Computed values

diamond-cubic Ge, Co in an interstitial position, ground-state structure at each charge state q / DD-r2SCAN / triply degenerate eigenvalue of the elastic dipole tensor (q = +1, EF = Ev, > 0 for dilatation of the crystal): 3.6 eV
Ag (space group No. 225), substitutional Ta atom / r²SCAN (remark: the same calculation in PBEsol missed its lab check) / triply degenerate eigenvalue of the elastic dipole tensor (> 0 for dilatation of the crystal): 0.2 eV